First-principles data

PBEsol gives InMnF3 in Ama2 (remark: not the ground state; doubtful: it relaxed to a cell whose proportions differ from the given one's by over 8%) a directionally averaged hole effective mass (harmonic mean) of 3.371 m₀ and a maximum local spin moment of 4.151 Bohr magnetons.
r2SCAN gives tetragonal V3CrPt4 in #139 (remark: doubtful) a Voigt-Reuss-Hill Poisson ratio ν_VRH of 0.253, a polycrystalline longitudinal sound velocity of 5.132 km s⁻¹, a transverse sound velocity vt of the polycrystalline aggregate of 2.950 km s⁻¹ and a θD from the mean sound velocity of 402.0 K.
HSE06 gives tetragonal Co8Sn in #139 a DOS within ~0.2 eV of EF of 0.372 states/eV per atom, a spin polarisation near the Fermi level of -39.05 % and a maximum local spin moment of 1.922 Bohr magnetons.
PBEsol gives monoclinic Fr2Tl3I5 in #12 a θD from the mean sound velocity of 79.25 K.
HSE06 gives rhombohedral AuInO2 in #166 a directionally averaged hole effective mass (harmonic mean) of 0.491 m₀.
HISS+SOC gives an ultrathin sheet of monoclinic Sb2AsS2 in #12 (number of layers: 2) a theoretical VBM–CBM gap of 1.42 eV.
LDA predicts that monoclinic Hf3TiS4Se4 in #6 (remark: doubtful: it includes the strain energy of another functional's geometry) has a formation energy from the elements of -1.52 eV per atom.
MACE-MPA-0 (machine-learned potential) gives the (10-10) surface of HfZr2C3 in P-3m1 (8.5 Å film) a surface formation energy of 3.43 J/m².